First-principles data

D024 TiPt3 (P63/mmc) was studied in HSEsol, where its calculated band gap equals 0.00 eV. Mg2YAg (F-43m) was studied in rev-vdW-DF2, where its calculated band gap equals 0.00 eV. A (110) slab of Sr3NiAu (C2/m) (t_film = 12.0 Å) was studied in HSE, where its calculated band gap equals 0.00 eV. Within HSE, the (010) surface of MgCdSeTe (Cc) (17.6 Å film) is found to have a calculated band gap of 2.58 eV.